Calculated properties

YMn2Si (yttrium manganese silicide) (R3m, #160), (11-20)-oriented surface, 11.5 Å film by vdW-DF2 → workfunction 4.27 eV
Pt5InBi (P4/mmm), Sb substituting for Bi, 1 in 4 by HSE06 → substitutional energy -0.97 eV